Calculations on Fe3CoB4 (Pm) (-3.6% uniaxial strain along [010], other dimensions held) with DFT (PBEsol) yield a nearest-neighbor distance averaged over all atoms of 1.918 Å, a minimum first-shell distance around B of 1.762 Å and a distance from boron to the furthest atom in its first coordination sphere of 1.768 Å.

With DFT (PBEsol), we obtain for ZnCdMg2O4 (No. 99) (under uniaxial strain of +1.6% in the [110] direction, other dimensions fixed) a nearest-neighbor distance averaged over all atoms of 2.096 Å, a minimum first-shell distance around O of 2.035 Å and a distance from oxygen to the furthest atom in its first coordination sphere of 2.395 Å.

With PBE+D3(BJ), we obtain for SnSSe (No. 186) (biaxially strained by +1.5% in the (0001) plane, cell otherwise fixed) a nearest-neighbor distance averaged over all atoms of 2.660 Å, a minimum first-shell distance around S of 2.634 Å and a distance from sulfur to the furthest atom in its first coordination sphere of 2.634 Å.

With DFT (PBEsol), we obtain for a 2D slab of VHfSe4 (+2% in-plane biaxial strain) a nearest-neighbor distance averaged over all atoms of 2.548 Å, a vertical height h between the lowest and highest atoms of 3.155 Å, a minimum first-shell distance around Hf of 2.635 Å and a distance from hafnium to the furthest atom in its first coordination sphere of 2.642 Å.

Calculations on NaAgSc2Te2Se2 (P4/mmm) (+3.6% shear strain between [110] and [001]) with DFT (r2SCAN) yield a nearest-neighbor distance averaged over all atoms of 2.859 Å, a minimum first-shell distance around Sc of 2.859 Å and a distance from scandium to the furthest atom in its first coordination sphere of 2.938 Å.

With PBE+D3(BJ), we obtain for Ga7InSe4S4 (No. 8) (under uniaxial strain of +2% in the [010] direction, other dimensions fixed) a nearest-neighbor distance averaged over all atoms of 2.415 Å, a minimum first-shell distance around Se of 2.447 Å and a distance from selenium to the furthest atom in its first coordination sphere of 2.617 Å.

Calculations on WNbS4 (No. 164) (biaxially strained by -2.25% in the (0001) plane, cell otherwise fixed) with PBE+D3(BJ) yield a nearest-neighbor distance averaged over all atoms of 2.419 Å, a minimum first-shell distance around Nb of 2.433 Å and a distance from niobium to the furthest atom in its first coordination sphere of 2.435 Å.

Calculations on SiO2 (No. 136) (fixed GeO2 cell) with DFT (PBEsol) yield a nearest-neighbor distance averaged over all atoms of 1.860 Å and a ⟨dNN⟩ (Si site, 6-fold coordination) of 1.891 Å.

With DFT (PBEsol), we obtain for SnAgNi2 (No. 225) (under uniaxial strain of +3% in the [111] direction, other dimensions fixed) a nearest-neighbor distance averaged over all atoms of 2.641 Å, a minimum first-shell distance around Sn of 2.637 Å and a distance from tin to the furthest atom in its first coordination sphere of 2.739 Å.

Calculations on 2H-WSe2 (biaxially strained by +4.5% in the (0001) plane, cell otherwise fixed) with PBE+D3(BJ) yield a nearest-neighbor distance averaged over all atoms of 2.568 Å, a minimum first-shell distance around Se of 2.568 Å and a distance from selenium to the furthest atom in its first coordination sphere of 2.568 Å.

Calculations on InSb3S6 (No. 160) (shear strain of +6.75% between the [11-20] and [1-100] directions) with PBE+D3(BJ) yield a nearest-neighbor distance averaged over all atoms of 2.621 Å, a minimum first-shell distance around Sb of 2.579 Å and a distance from antimony to the furthest atom in its first coordination sphere of 2.922 Å.

With DFT (r2SCAN), we obtain for Al5CuCo (No. 8) (under uniaxial strain of +2.4% in the [010] direction, other dimensions fixed) a nearest-neighbor distance averaged over all atoms of 2.522 Å, a minimum first-shell distance around Al of 2.477 Å and a distance from aluminum to the furthest atom in its first coordination sphere of 3.078 Å.